Simulation summary

Q: What does HSE06 hybrid DFT give for Os<sub>Zr</sub> in monoclinic zirconia (charge -3, spin 1/2, about C1 symmetry, nucleus: Zr with 7 O at 2.06 to 2.22 Å, 3.55 Å from the atom with the most spin) (remark: hardly checked against measurements for such a metal; this charge is never the stable one; the isotropic part is numerically unsure by about 3 MHz; the isotropic part lacks core polarization)?
A: The zirconium-91 principal hyperfine coupling (smallest in magnitude) is -4.37 MHz, the ⁹¹Zr hyperfine interaction tensor eigenvalue of second-largest magnitude is -4.58 MHz and the largest-magnitude principal value of the ⁹¹Zr hyperfine tensor is -6.95 MHz.

Q: What does HSE06 hybrid DFT give for the Al<sub>Hf</sub>-Al<sub>Hf</sub> associate in HZO (No. 7) (polar orthorhombic phase, Hf and Zr in alternate (001) planes, charge -1, spin 1/2, about C1 symmetry, nucleus: Zr with 7 O at 2.05 to 2.35 Å, 3.52 Å from the atom with the most spin) (remark: this charge is never the stable one; the isotropic part is numerically unsure by about 3 MHz; the isotropic part lacks core polarization)?
A: The zirconium-91 principal hyperfine coupling (smallest in magnitude) is 2.30 MHz, the ⁹¹Zr hyperfine interaction tensor eigenvalue of second-largest magnitude is 3.09 MHz and the largest-magnitude principal value of the ⁹¹Zr hyperfine tensor is 3.47 MHz.